According to PBEsol, Ni2Pt (space group No. 164) has a D(E) averaged from about 0.4 eV below to about 0.4 eV above EF of 1.453 states/eV per atom, a spin polarization near the Fermi level of -60.47 % and a maximum local spin moment of 0.755 μ_B.
At the HSE06 level, Ca2SnO4 (space group Pbam) (+1.5% biaxial strain in the (001) plane) (remark: without LO-TO splitting) shows a highest phonon wavenumber at q = 0 (without LO–TO splitting) of 619 cm^-1.
At the r2SCAN level, EuMg2Au (space group No. 63) shows a speed of sound (longitudinal, polycrystalline) of 3.380 km/s, an aggregate shear-wave velocity VS of 1.882 km/s and an elastic-constant Debye temperature TD of 214.3 K.
At the LDA level, antiperovskite Sc3AlC (space group Pm-3m) (remark: doubtful: the average over energy may be far from the value at the Fermi level itself, and can even change the other way) shows a D(E) averaged from about 0.4 eV below to about 0.4 eV above EF of 0.486 states/eV per atom.
According to PBEsol, Nb2AuC (space group No. 194) has a compression modulus of 214 GPa.
According to PBEsol, PtPd2Li (space group P4/mmm) (remark: without LO-TO splitting) has a highest phonon wavenumber at q = 0 (without LO–TO splitting) of 374 cm^-1.
Experimentally, Nb2O5 (orthorhombic, Pbam) has a band gap of 3.5 eV. At the sX-LDA level, zeta-Nb2O5 shows a calculated direct band gap of 4.087 eV.
According to HSE06, MgInAl (space group Imma) has a ΔEf of 0.08 eV/atom.
According to SevenNet-0 (machine-learned potential), Ag6TeO6 (space group No. 148) (remark: doubtful: it relaxed to a cell whose proportions differ from the given one's by over 8%) has a GH of 10.79 GPa, a Hill-averaged Young's modulus of 29.94 GPa, a second-order elastic constant C11 of 63.30 GPa, a second-order elastic constant C12 of 31.49 GPa, a second-order elastic constant C13 of 40.83 GPa and a second-order elastic constant C33 of 47.72 GPa.
At the PET-OMAD-S (machine-learned potential) level, Ti2ZnAl3 (space group P63/mmc) shows a GH of 78.62 GPa, a Hill-averaged Young's modulus of 191.0 GPa, a second-order elastic constant C11 of 225.3 GPa, a second-order elastic constant C12 of 46.81 GPa, a second-order elastic constant C13 of 61.49 GPa and a second-order elastic constant C33 of 214.8 GPa.
According to PBEsol, CSi11 (space group No. 156) has an average volume per atom of 18.4 Å³/atom.
According to HSE06, KRbTl2O2 (space group Cm) has a calculated direct band gap of 2.508 eV, a directional harmonic mean hole mass ⟨1/mh*⟩⁻¹ of 1.539 m₀, a GH of 11.87 GPa, a Hill-averaged Young's modulus of 29.87 GPa, a Poisson's ratio (Voigt–Reuss–Hill average) of 0.258 and a speed of sound (longitudinal, polycrystalline) of 2.421 km/s.
According to PET-MAD-S 1.6+D3(BJ) (machine-learned potential), Bi3ScSe3Te3 (space group No. 160) has a GH of 19.01 GPa, a Hill-averaged Young's modulus of 48.01 GPa, a second-order elastic constant C11 of 71.38 GPa, a second-order elastic constant C12 of 22.14 GPa, a second-order elastic constant C13 of 20.38 GPa and a second-order elastic constant C33 of 44.03 GPa.
At the r2SCAN level, Ta3NbN4O4 (space group No. 8) shows a relative permittivity εr (electronic contribution, averaged over directions) of 7.073 and a n∞ (orientational average) of 2.660.
At the HSEsol+SOC level, Si2CGe (space group P3m1) shows a D(E) averaged from about 0.4 eV below to about 0.4 eV above EF of 0.127 states/eV per atom.
At the DD-r2SCANH level, Sr2NF (space group No. 166) shows a calculated direct band gap of 3.315 eV.